Computed values

| Compound | Space group | System | Method | Remark | Result |
|---|---|---|---|---|---|
| hydrolytic Si–F scission in Si(OH)3-F by H3O⁺ under acidic aqueous conditions | - | microsolvated by 2 extra waters, 1 mol/L etchant, associative route | PBE0-D3(BJ)/SMD//B3LYP-D4 | this method missed its lab check; probably too high, as the hydronium must stay beside the bond | Gibbs energy of the reactant complex relative to the separated reactants (25 °C) 17.1 kJ/mol; Gibbs energy of the first transition state relative to the separated reactants (Si-O forms, 25 °C) 57.2 kJ/mol; Gibbs energy of the intermediate relative to the separated reactants (adduct, 25 °C) 56.1 kJ/mol; Gibbs energy of the second transition state relative to the separated reactants (Si-F breaks and 2 H transfers, 25 °C) 88.6 kJ/mol; Gibbs energy of the product complex relative to the separated reactants (25 °C) 54.5 kJ/mol |
| MFM capacitor at 0 V (ferroelectric: tetragonal P4mm PbZr0.5Ti0.5O3 (001), both electrodes: Ni (001)) | - | 17 cation planes thick, ending in (Zr,Ti)O2, ordered alloy, fcc Ni strained to fit the film, abrupt single-domain model, at the interface that the polarization points away from | r²SCAN+rVV10 | not checked against measurements | distance from the film's outermost cations to the electrode's first plane 2.26 Å; buckling of the electrode's first plane 0.53 Å; Bader charge of the nearer half of the electrode 2.31 e/nm²; mean magnetic moment in the electrode's first plane 0.82 μB; mean Bader charge of the film's outermost O -1.23 e; greatest height of the film's O beyond its outermost cations 0.29 Å |
| amorphous InZnO_x (In/Zn = 1/2) | - | O atom (bonded to 4 Zn; 2.65 Å from the defect) at an O vacancy holding two H (charge +2; as one H on metal and a hydroxyl; the missing O was bonded to 1 In and 3 Zn; nearest metals Zn at 1.7 Å, In at 1.9 Å, Zn at 2.2 Å, Zn at 2.7 Å and In at 3.3 Å) | r2SCAN meta-GGA | such values missed their lab check; a learned potential made the glass | quadrupole coupling C_Q of ¹⁷O 2.00 MHz; field-gradient asymmetry η 0.56 |
| clean Ti(0001) | - | ordered monolayer of the thiol C12H26S (R-SH → RS* + ½ H2, R = dodecyl), 4.49 molecules/nm², 1 per cell | rev-vdW-DF2 | not checked against measurements; r2SCAN+rVV10's magnetism here may be an artefact; without spin, though the layer may be magnetic | reaction energy per molecule (from the uncoated surface and the gas, negative if favourable) -3.67 eV; reaction energy per area (from the uncoated surface and the gas, negative if favourable) -16.5 eV/nm² |
| monoclinic zirconia | - | Au on the Zr site, charge +2, spin 1/2, about C1 symmetry, nucleus: O with 1 Au at 2.04 Å and 3 Zr at 2.19 to 2.42 Å, 2.71 Å from the atom with the most spin | r²SCAN on HSE06 geometries | - | quadrupole coupling eQVzz/h of ¹⁷O -8.04 MHz; net spin on the atom (in its Voronoi cell) 0.027 electrons |
| monoclinic hafnium oxide | P2_1/c, no. 14 | Zr on the Hf site paired with W on the Hf site, charge +1, spin 1/2, about C1 symmetry, nucleus: Hf with 7 O at 2.04 to 2.23 Å, 3.42 Å from the atom with the most spin | r²SCAN on HSE06 geometries | - | net spin on the atom (in its Voronoi cell) 0.007 electrons |
| clausthalite (lead selenide) | - | I on the Se site, chemical potentials referenced to the elemental phases | r²SCAN+rVV10 with HSE06 band edges | not checked against measurements | formation energy with Fermi level in mid gap 0.31 eV; most stable charge with Fermi level in mid gap 1 e |
| vitreous Zn2SiO4 | - | reaction Si-O + H2 → Si-H + H-O of one molecule with one Si-O bond, one site selected for a low-lying product, d(Si–O) = 1.65 Å, attacked Si with 4 O neighbors, leaving O with 1 Si and 2 Zn, ∠ at O = 91° and 111° from this bond | r²SCAN on r²SCAN+rVV10 geometries | barely checked against measurements; a learned potential made the glass; other bonds change too; probably about 0.2 eV too low, to judge by coupled cluster on molecules; the search is unsure in glasses with a metal; reducing the cations instead may be far more favourable | transition-state energy (relative to the free gas and the empty glass) 2.17 eV; activation barrier (from the molecule's lowest state beside the bond) 1.88 eV |